Simulation summary

Ni4CrSc in F-43m, #216 by DFT (r2SCAN) => D(E_F) 0.78 per eV per atom
SrSb in P63/mmc, #194 by r2SCAN+rVV10 => D(E_F) 0.25 per eV per atom
AuHf2ScN in P4/mmm, #123 by DFT (r2SCAN) => D(E_F) 0.32 per eV per atom
Zn3LaSr2 in Cmmm, #65 by DFT (r2SCAN) => D(E_F) 0.65 per eV per atom
PtBaSi in P213, #198 by DFT (r2SCAN) => D(E_F) 0.21 per eV per atom
Er2Co2Al in Immm by DFT (r2SCAN) => D(E_F) 0.72 per eV per atom
CaY2Au4Al in R-3m by DFT (r2SCAN) => D(E_F) 0.47 per eV per atom
CuBi2 in C2/m by r2SCAN+rVV10 => D(E_F) 0.39 per eV per atom
Re2PuSiC in Cmcm, #63 by DFT (r2SCAN) => D(E_F) 0.62 per eV per atom
InZnRhBa in R3m, #160 by DFT (r2SCAN) => D(E_F) 0.83 per eV per atom
Zr3Si in P42/n, #86 by DFT (r2SCAN) => D(E_F) 1.02 per eV per atom
Ta2Pd9Cu in P4/mmm by DFT (r2SCAN) => D(E_F) 0.25 per eV per atom
InRuMg in Cmcm, #63 by DFT (r2SCAN) => D(E_F) 0.43 per eV per atom
K2Mg5In3 in I4/mmm by DFT (r2SCAN) => D(E_F) 0.31 per eV per atom
NiCoLaAs2 in P4/nmm, #129 by DFT (r2SCAN) => D(E_F) 0.57 per eV per atom
CuTe3 in R-3m, #166 by r2SCAN+rVV10 => D(E_F) 0.49 per eV per atom
ZnScY3 in Cmcm, #63 by DFT (r2SCAN) => D(E_F) 0.96 per eV per atom
Pd14FeW in P4/mmm, #123 by DFT (r2SCAN) => D(E_F) 0.89 per eV per atom
Y3S4 in Cmmm, #65 by DFT (r2SCAN) => D(E_F) 0.23 per eV per atom
Al6NiSi2 in P-62m, #189 by DFT (r2SCAN) => D(E_F) 0.33 per eV per atom
BaSr6Mg in Amm2 by DFT (r2SCAN) => D(E_F) 0.74 per eV per atom
ZnAg3Y4 in Pmm2, #25 by DFT (r2SCAN) => D(E_F) 0.91 per eV per atom
Sn2Pt9Ge in P4/mmm, #123 by DFT (r2SCAN) => D(E_F) 0.32 per eV per atom
ScIr6Ga5 in Cmmm by DFT (r2SCAN) => D(E_F) 0.30 per eV per atom